First-principles data

With DFT (r2SCAN), we obtain for CuNi2Se6 in Pnnm a density of 6.41 g/cm³, an energy above competing phases of 6 meV/atom, a cohesive energy of 3.41 eV/atom and a states at Fermi level of 0.26 per eV per atom. With DFT (r2SCAN), we obtain for tetragonal V5ReSi2 in #134 a density of 8.02 g/cm³, an energy above competing phases of -41 meV/atom, a cohesive energy of 5.62 eV/atom and a states at Fermi level of 0.49 per eV per atom.